DFT (r2SCAN) predicts that Lu2CuAu [Fm-3m] (on the lattice of Y2CuAu) has a min. optical phonon freq. at Γ (imag. as negative) of 52.66 cm-1.
DFT (r2SCAN) predicts that the cobalt aluminum silicide CoAlSi [P2$_1$/m] has a min. optical phonon freq. at Γ (imag. as negative) of 193.7 cm-1.
PET-MAD-S 1.6 (machine-learned potential) predicts that the Ti-Rh compound Ti$_2$Rh [I4/mmm] (uniaxially strained by -1% along [001]) has a min. optical phonon freq. at Γ (imag. as negative) of 186.8 cm-1.
DFT-PBEsol gives ordered ZnS$_{0.8}$Te$_{0.2}$ [R3m] a min. optical phonon freq. at Γ (imag. as negative) of 35.29 cm-1.
SevenNet-l3i5 (machine-learned potential) gives the rubidium aluminum telluride RbAlTe$_2$ [C2/c] a min. optical phonon freq. at Γ (imag. as negative) of 22.27 cm-1.
PET-OMAD-S (machine-learned potential) predicts that the rubidium lithium magnesium sulfide RbLiMgS$_2$ [I-4m2] has a min. optical phonon freq. at Γ (imag. as negative) of 61.98 cm-1, a lattice thermal conductivity at 300 K, averaged over x, y and z of 2.178 W m⁻¹ K⁻¹, a κ$_L$ (⊥ c, 300 K) of 2.844 W m⁻¹ K⁻¹, a lattice thermal conductivity parallel to c (300 K) of 0.845 W m⁻¹ K⁻¹ and an isotropic average of the lattice thermal conductivity tensor at 300 K in the absence of isotopic disorder of 2.235 W m⁻¹ K⁻¹.
hybrid DFT (HSE06) gives LiCu2BiS4 [I-42m] (+0.75% biaxial strain in the (001) plane) a min. optical phonon freq. at Γ (imag. as negative) of 69.20 cm-1.
PET-OMat-S (machine-learned potential) predicts that the magnesium mercury zinc selenide Mg$_2$HgZn$_3$Se$_6$ [P3m1] has a min. optical phonon freq. at Γ (imag. as negative) of 23.27 cm-1, a lattice thermal conductivity at 300 K, averaged over x, y and z of 2.511 W m⁻¹ K⁻¹, a κ$_L$ (⊥ c, 300 K) of 3.184 W m⁻¹ K⁻¹, a lattice thermal conductivity parallel to c (300 K) of 1.167 W m⁻¹ K⁻¹ and an isotropic average of the lattice thermal conductivity tensor at 300 K in the absence of isotopic disorder of 2.612 W m⁻¹ K⁻¹.